compound & system & functional & remark & E$_{vac}$ − E$_{VBM}$ [eV] \\
\hline
ordered W$_{0.5}$Mo$_{0.5}$S$_{2}$ & atomically thin sheet, on the lattice of WMoSe4 & DFT (PBE) & - & 5.59 \\
GeSSe & sheet & DFT (PBEsol) & doubtful & 5.91 \\
SnSSe & atomically thin sheet & HSE06@PBE & doubtful & 6.45 \\
InGaSe$_{3}$ & atomically thin sheet & DFT (PBE) & doubtful & 6.19 \\
GeSb2Se2Te2 & sheet & DFT (LDA) & doubtful & 6.00 \\
In2PBr & sheet, -1.2% biaxial strain in its plane & PBE+D3(BJ) & doubtful: the k-points may have missed a band edge, or a crossing of bands & 5.47 \\
PbSe & sheet, +1% uniaxial strain in its plane, at right angles to a shortest lattice vector, other dimensions held & hybrid DFT (HSE06) & - & 4.71 \\
MnCdCl$_{4}$ & atomically thin sheet, on the lattice of MgCdCl4 & hybrid DFT (HSE06) & - & 7.82 \\
Hf$_{2}$ZrS$_{6}$ & atomically thin sheet, +0.75% biaxial strain in its plane & DFT (PBEsol) & - & 6.39 \\
ordered Ga$_{0.5}$Al$_{0.5}$Te & atomically thin sheet, +1.6% biaxial strain in its plane & PBE0@PBE & doubtful & 6.20 \\
InS & atomically thin sheet & HSE06@PBE & - & 6.86 \\
Sc$_{2}$Se$_{2}$Te & atomically thin sheet & HSEsol & - & 6.10 \\
HfSSe & atomically thin sheet & DFT (r2SCAN) & doubtful & 6.20 \\
BiCl$_{3}$ & atomically thin sheet & hybrid DFT (HSE06) & - & 8.41 \\
CaH$_{2}$O$_{2}$ & atomically thin sheet & HSE06@PBE & - & 6.36 \\
ordered W$_{0.5}$Mo$_{0.5}$Se$_{0.75}$S$_{0.25}$Te & atomically thin sheet, +1.5% biaxial strain in its plane & DFT (PBE) & doubtful & 5.46 \\
HfPt$_{2}$SSe$_{5}$ & atomically thin sheet, -2% uniaxial strain along a shortest lattice vector & DFT (PBE) & doubtful & 5.36 \\
WS$_{2}$ & atomically thin sheet, -1% biaxial strain in its plane & DFT (r2SCAN) & - & 5.90 \\
Ba2SnGeS4 & sheet & DFT (PBE) & doubtful & 2.76 \\
InSbSeTe$_{2}$ & atomically thin sheet & optB86b-vdW & doubtful & 5.07 \\
ordered W$_{0.5}$Mo$_{0.5}$Se$_{2}$ & atomically thin sheet, on the lattice of WMoS4 & DFT (PBE) & - & 5.01 \\
Sb$_{2}$S$_{3}$ & atomically thin sheet, +4.8% uniaxial strain along a shortest lattice vector & DFT (PBEsol) & - & 5.79 \\
GeS & atomically thin sheet & optB88-vdW & - & 5.29 \\
Sn$_{3}$V$_{2}$O$_{8}$ & atomically thin sheet, +1.2% biaxial strain in its plane & DFT (PBEsol) & - & 5.69 \\